First-principles data

* hexagonal Cu2PBr (space group P-6m2, no. 187): DFT (LDA) (remark: doubtful: it includes the strain energy of another functional's geometry) energy of formation 0.10 eV/atom